Computed values

Crystal  Space group  System  Theory  Result
Sc3GaO  Pm-3m  -  r2SCAN meta-GGA  bulk modulus B0 113 GPa
MoRe  Pm-3m  -  r2SCAN meta-GGA  ρ 15.40 g cm⁻³; energy above the convex hull of competing phases 91 meV atom⁻¹; energy of cohesion 6.51 eV atom⁻¹; total density of states (TDOS) at EF 0.89 per eV per atom
Mg2PtH  I4/mcm  (321) surface  r2SCAN meta-GGA  surface energy 1.11 J/m²
BrCaF  R3̄m, no. 166  -  r2SCAN+rVV10  E_f -3.25 eV atom⁻¹